{"compound": "gaseous CH2=CF", "system": "name: 1-fluorovinyl radical", "method": "ωB97X-D3(BJ)", "Hirshfeld atomic charge of F [e]": -0.04, "q_Hirshfeld of the C atom not bonded to H [e]": 0.04, "CH2 group charge (Hirshfeld) [e]": 0.00, "F Hirshfeld spin population": 0.14, "spin population from Hirshfeld analysis on the carbon atom carrying no hydrogen": 0.78, "spin population (Hirshfeld) of the CH2 moiety": 0.08}
{"compound": "gaseous CH2=CF⁺", "system": "singlet, cation of: 1-fluorovinyl radical", "method": "ωB97X-D3(BJ)", "Hirshfeld atomic charge of F [e]": 0.19, "q_Hirshfeld of the C atom not bonded to H [e]": 0.40, "CH2 group charge (Hirshfeld) [e]": 0.41}
{"compound": "gaseous CH2FCN", "system": "name: fluoroacetonitrile", "method": "ωB97X-D3(BJ)", "Hirshfeld atomic charge of F [e]": -0.09, "CH2 group charge (Hirshfeld) [e]": 0.23, "q_Hirshfeld of the C atom not bonded to H [e]": 0.07, "Hirshfeld atomic charge of N [e]": -0.21}
{"compound": "gaseous FSO3H⁻", "system": "doublet, in loosely held pieces, anion of: fluorosulfonic acid", "method": "ωB97X-D3(BJ)", "Hirshfeld atomic charge of F [e]": -0.33, "Hirshfeld atomic charge of S [e]": 0.34, "F Hirshfeld spin population": 0.00, "S Hirshfeld spin population": 0.46}